DFT (LDA) gives FePt3 (No. 139) a density of states within about 0.2 eV of the Fermi level of 1.170 states/eV per atom, a mean Fermi velocity of 2.821 10⁵ m/s, a spin polarisation near the Fermi level of -8.51 %, a largest spin moment on one atom of 2.985 μB and an orbital moment of the most magnetic element of 0.093 μB. Measurements on FePt3 (Cu3Au type, Pm-3m) find an ordered moment of 3.3 μB (for Fe, atomically ordered, neutron diffraction).
DFT (LDA) gives BaMg2Au2 (I4/mmm) (+1.5% uniaxial strain along [001]) a density of states within about 0.2 eV of the Fermi level of 0.457 states/eV per atom, an energy relative to the unstrained cell of 0.924 meV/atom and a uniaxial stress, positive in tension of 0.856 GPa.
SOGGA gives Hf3BN2 (No. 71) a density of states within about 0.2 eV of the Fermi level of 0.237 states/eV per atom.
DFT-r2SCAN predicts that Nb4CrMn3 (No. 123) has a density of states within about 0.2 eV of the Fermi level of 0.842 states/eV per atom, a spin polarisation near the Fermi level of -10.89 % and a largest spin moment on one atom of 2.210 μB.
DFT-PBEsol predicts that MgZr4N5 (No. 71) has a density of states within about 0.2 eV of the Fermi level of 0.245 states/eV per atom.
optB88-vdW predicts that TiPt2Se3Te3 (No. 156) has a density of states within about 0.2 eV of the Fermi level of 0.332 states/eV per atom.
DFT (LDA) gives V2Sn (No. 139) (+4.5% biaxial strain in the (001) plane) a density of states within about 0.2 eV of the Fermi level of 0.627 states/eV per atom and a mean Fermi velocity of 2.875 10⁵ m/s.
DFT-r2SCAN predicts that D019 Ni3Sn (-2% uniaxial strain along [0001]) (remark: doubtful: the average over energy may be far from the value at the Fermi level itself, and can even change the other way) has a density of states within about 0.2 eV of the Fermi level of 0.571 states/eV per atom.
DFT (LDA) gives Hf3Zr3PtCu (R3) a density of states within about 0.2 eV of the Fermi level of 1.230 states/eV per atom.
DFT-r2SCAN gives TiFe4In (No. 216) (remark: doubtful) a density of states within about 0.2 eV of the Fermi level of 0.806 states/eV per atom, a spin polarisation near the Fermi level of -34.43 %, a shear modulus (Hill average) of 80.43 GPa, a Young's modulus (Hill average) of 197.8 GPa, an elastic constant C11 of 207.2 GPa and an elastic constant C12 of 79.02 GPa.
rev-vdW-DF2 gives 1T-tantalum(IV) sulfide (No. 164) a density of states within about 0.2 eV of the Fermi level of 0.493 states/eV per atom and a mean Fermi velocity of 5.329 10⁵ m/s.
DFT-HSE06 predicts that Sn3GaN (No. 63) has a density of states within about 0.2 eV of the Fermi level of 0.345 states/eV per atom.
SCAN predicts that Hf2CSe MAX phase (+2.4% biaxial strain in the (0001) plane, other dimensions held) has a density of states within about 0.2 eV of the Fermi level of 0.172 states/eV per atom, an energy relative to the unstrained cell of 22.23 meV/atom and a mean in-plane stress, positive in tension of 9.001 GPa.
DFT-r2SCAN predicts that CaFeSi2 (No. 63) (at 5 GPa) has a density of states within about 0.2 eV of the Fermi level of 0.601 states/eV per atom and a largest spin moment on one atom of 1.614 μB.
DFT (LDA) predicts that Ni6Se (No. 166) has a density of states within about 0.2 eV of the Fermi level of 1.194 states/eV per atom.
DFT (LDA) gives TiV2Mn (No. 225) (on the lattice of TiV2Mo) a density of states within about 0.2 eV of the Fermi level of 1.665 states/eV per atom, a mean Fermi velocity of 3.137 10⁵ m/s and a largest spin moment on one atom of 0.000 μB.
DFT-PBEsol gives infinite-layer SrCuO2 (No. 123) (-2.4% biaxial strain in the (100) plane) a density of states within about 0.2 eV of the Fermi level of 0.178 states/eV per atom, a mean Fermi velocity of 6.718 10⁵ m/s, an energy relative to the unstrained cell of 10.86 meV/atom and a mean in-plane stress, positive in tension of -5.885 GPa.
DFT-r2SCAN predicts that HfZr4Ag (No. 123) has a density of states within about 0.2 eV of the Fermi level of 1.074 states/eV per atom, a shear modulus (Hill average) of 39.85 GPa, a Young's modulus (Hill average) of 105.3 GPa, an elastic constant C11 of 158.8 GPa, an elastic constant C12 of 43.64 GPa and an elastic constant C13 of 88.01 GPa.
r2SCAN+rVV10 gives Pt2PbGa2 (No. 194) a density of states within about 0.2 eV of the Fermi level of 0.323 states/eV per atom.
DFT-PBEsol gives Ca2RuZnO6 (No. 87) a density of states within about 0.2 eV of the Fermi level of 0.380 states/eV per atom, a spin polarisation near the Fermi level of 93.99 % and a largest spin moment on one atom of 1.079 μB.
DFT-r2SCAN predicts that Mo2NiCo (P4/mmm) (remark: doubtful) has a density of states within about 0.2 eV of the Fermi level of 0.843 states/eV per atom, a mean Fermi velocity of 3.329 10⁵ m/s, a shear modulus (Hill average) of 116.5 GPa, a Young's modulus (Hill average) of 305.0 GPa, an elastic constant C11 of 352.7 GPa and an elastic constant C12 of 265.7 GPa.
M06-SX predicts that Ni2In (No. 227) has a density of states within about 0.2 eV of the Fermi level of 0.453 states/eV per atom.
DFT-HSE06 predicts that Rh2Cu3Pt3 (No. 21) has a density of states within about 0.2 eV of the Fermi level of 0.681 states/eV per atom.
DFT-r2SCAN gives HfTiLiCuSn4 (Pmm2) a density of states within about 0.2 eV of the Fermi level of 0.520 states/eV per atom.